Calculated properties

When gaseous ZnCl(acac) (name: (acetylacetonato)chlorozinc) is calculated with G0W0@ωB97X-D3(BJ)//ωB97X-D3(BJ) (remark: not checked against measurements), the binding energy of occupied level 26 (counted from the highest, with levels of like energy grouped) is 25.3 eV and the binding energy of occupied level 27 (counted from the highest, with levels of like energy grouped) is 32.1 eV.